DFT results

r2SCAN gives Ca<sub>2</sub>LaMg<sub>9</sub> in R-3m, no. 166 a product of resistivity and electron mean free path along the least favourable axis of 20.4 ×10⁻¹⁶ Ω m². r2SCAN gives Ni<sub>2</sub>Ir in Cm, no. 8 a product of resistivity and electron mean free path along the least favourable axis of 13.4 ×10⁻¹⁶ Ω m² and a spin polarization P of the electric current of 41 %. r²SCAN+rVV10 predicts that Ba<sub>2</sub>NiRhBi<sub>4</sub> in Amm2, no. 38 has a product of resistivity and electron mean free path along the least favourable axis of 47.5 ×10⁻¹⁶ Ω m². r2SCAN predicts that Y<sub>2</sub>MgAu<sub>4</sub>Si<sub>3</sub> in P-4m2, no. 115 has a product of resistivity and electron mean free path along the least favourable axis of 24.9 ×10⁻¹⁶ Ω m². r2SCAN predicts that Ni<sub>5</sub>Pt<sub>2</sub>Cu<sub>2</sub> in C2/m, no. 12 has a product of resistivity and electron mean free path along the least favourable axis of 12.1 ×10⁻¹⁶ Ω m² and a spin polarization P of the electric current of 61 %. r2SCAN predicts that MgAgZn<sub>2</sub> in Pmmn, no. 59 has a product of resistivity and electron mean free path along the least favourable axis of 12.6 ×10⁻¹⁶ Ω m². r2SCAN predicts that Ag<sub>13</sub>Zn<sub>3</sub> in Amm2, no. 38 has a product of resistivity and electron mean free path along the least favourable axis of 11.0 ×10⁻¹⁶ Ω m². r2SCAN predicts that YNi<sub>2</sub>Al in R-3m, no. 166 has a product of resistivity and electron mean free path along the least favourable axis of 16.5 ×10⁻¹⁶ Ω m². r2SCAN predicts that Ba4IrGa in C2/c has a product of resistivity and electron mean free path along the least favourable axis of 126 ×10⁻¹⁶ Ω m² and a spin polarization P of the electric current of -74 %. r2SCAN predicts that CaLa<sub>2</sub>Y<sub>2</sub> in R-3m, no. 166 has a product of resistivity and electron mean free path along the least favourable axis of 30.3 ×10⁻¹⁶ Ω m². r2SCAN gives TiRu<sub>3</sub>P<sub>2</sub> in Pmc2<sub>1</sub>, no. 26 a product of resistivity and electron mean free path along the least favourable axis of 65.8 ×10⁻¹⁶ Ω m². r2SCAN predicts that PtGe<sub>4</sub> in P4/nbm, no. 125 has a product of resistivity and electron mean free path along the least favourable axis of 13.6 ×10⁻¹⁶ Ω m².